Computed values

crystal  symmetry  system  method  remark  result
Ga7P4Sb3  Cm, no. 8  Sb_P[0] defect (site 3 of 4), 42-atom cell  r²SCAN+rVV10  -  calculated occupied-unoccupied gap 0.000 eV
CaMg6Zn6  P6/mmm, no. 191  -  r²SCAN+D3(BJ)-ATM  -  N(E) within ~0.4 eV of E_F 0.281 states/eV per atom
MgVO3  Cmcm, no. 63  (110)-oriented surface, 14.0 Å film  DFT-LDA  -  valence band maximum below the vacuum level 4.12 eV
Li2AlBS4  I-4  -  HSE06 hybrid DFT  -  calculated max. energy gap near E_F 4.059 eV; calculated occupied-unoccupied gap 4.059 eV
ZrSn3S4Se4  Cm  In substituting for Sn (next to 2 S and 4 Se), 1 in 6  PET-OMat-S (machine-learned potential)  -  substitutional energy 0.29 eV
1T-titanium diselenide  -  Lu_Ti defect, 5.56% Lu  r²SCAN+D3(BJ)  -  N(E) within ~0.4 eV of E_F 0.236 states/eV per atom
ordered Cd0.4Zn0.6S0.4Se0.6  R3m, no. 160  (11-20)-oriented surface, 8.0 Å film  HSE06 hybrid DFT  -  valence band maximum below the vacuum level 6.41 eV
Ta5W4Zn  -  thin (101)-oriented layer, about 13 Å thick ({510} on the underlying cubic axes)  DFT (PBEsol)  -  calculated electronic band gap 0.00 eV
Hf4VN4  I4/m  (110) surface, 4.9 Å film  HSE06 hybrid DFT  -  N(E) within ~0.2 eV of E_F 0.435 states/eV per atom
Ga3PAs2  Cmc21  (010) surface, 10.2 Å film  r²SCAN+SOC  -  valence band maximum below the vacuum level 5.13 eV
Pd3Ag4  Immm, no. 71  -  r2SCAN meta-GGA  -  average volume per atom 16.2 Å³ per atom
Cs2KMoF6  Fm-3m, no. 225  -  HSE06 hybrid DFT  -  calculated max. energy gap near E_F 4.138 eV; calculated occupied-unoccupied gap 4.138 eV; maximum local spin moment 1.993 μ_B
CsFeMo2O8  P-3, no. 147  Vac_Mo[0] defect, 36-atom cell  PBEsol+DMFT  not the ground state  long-time d-shell moment in the paramagnet (maximum over sites) 4.649 μ_B; largest instantaneous d-shell moment m_inst 4.685 μ_B
Sr2InSbO6  P21/c  neutral In vacancy, 40-atom cell  r2SCAN meta-GGA  -  average outward breathing displacement of the defect's nearest neighbours 0.046 Å; maximum host-atom displacement 0.374 Å
Ti2ZnN MAX phase  -  Cr_Zn defect, 1 in 8  DFT (PBEsol)  -  N(E) within ~0.4 eV of E_F 0.613 states/eV per atom; spin polarization near the Fermi level 4.49 %; total spin moment per cell 2.631 μ_B; maximum local spin moment 2.643 μ_B
YZn2Ga2  I4/mmm, no. 139  La_Y defect, 11.1% La  r2SCAN meta-GGA  -  average bond length at the dopant site (16 nearest neighbors) 3.279 Å; ΔV/V (per-atom volumes) 1.165 %
ScZrNi2  Fm-3m, no. 225  -  HSE06 hybrid DFT  doubtful: it includes the strain energy of another functional's geometry  ΔE_f -0.42 eV atom⁻¹
CaMgGa2Al  -  thin (100)-oriented layer, about 11 Å thick, with Ge for the outermost Al  HSE06 hybrid DFT  -  work function Φ 3.81 eV
IrNi3B2  C2/m, no. 12  (110)-oriented surface, 10.1 Å film  DFT (PBEsol)  -  surface formation energy 2.59 J/m2
CaAg2Ga  R-3m, no. 166  (11-20)-oriented surface, 11.3 Å film  MGGAC  -  calculated electronic band gap 0.00 eV
SrCa3AgPd3  Pmm2, no. 25  -  r2SCAN meta-GGA  -  N(E) within ~0.4 eV of E_F 0.341 states/eV per atom
ZrIrIn5  P4/mmm, no. 123  Hf_Zr defect, 1 in 4  DFT (PBEsol)  -  substitutional energy 0.65 eV
Ca2PN3  Cmce  (001) surface, 16.8 Å film  HISS  -  electron affinity (EA) 1.16 eV
Pb5SnSe6  Amm2, no. 38  two-dimensional (2D) nanosheet, 1 layer  r²SCAN+rVV10  doubtful  directional harmonic mean hole mass ⟨1/m_h*⟩⁻¹ 0.163 m0
B5P2AsSb2  Imm2  -  HSE06 hybrid DFT  -  calculated smallest valence-to-conduction band gap at the same k-point 1.158 eV; directional harmonic mean hole mass ⟨1/m_h*⟩⁻¹ 0.242 m0
LaGa2Si2  P-3m1, no. 164  -  HSE06 hybrid DFT  -  calculated electronic band gap 0.00 eV
TiNi2CuAl2  Amm2, no. 38  (010)-oriented surface, 6.3 Å film  HISS  doubtful: it includes the strain energy of another functional's geometry  surface formation energy 1.64 J/m2
SrGa2Si2  P-3m1, no. 164  (11-20)-oriented surface, 6.3 Å film  MS-PBEl  -  N(E) within ~0.2 eV of E_F 0.232 states/eV per atom
TeSe2  R-3m  sheet, 5 layers  rVV10  -  electron affinity (EA) 5.60 eV
Y8Ti  I4/mmm  -  DFT (PBEsol)  -  N(E) within ~0.2 eV of E_F 1.422 states/eV per atom; shear modulus (VRH average) 24.46 GPa; VRH Young's modulus 62.13 GPa; C11 83.11 GPa; C12 15.94 GPa; C13 36.15 GPa
TiPd2  I4/mmm, no. 139  (001)-oriented surface, 12.9 Å film  HSE06 hybrid DFT  -  work function Φ 4.55 eV
MnFeAl2  -  (110) film, about 8 Å thick, with In for the outermost Al  HSE06 hybrid DFT  -  N(E) within ~0.2 eV of E_F 0.334 states/eV per atom; spin polarization near the Fermi level -8.80 %; maximum local spin moment 3.739 μ_B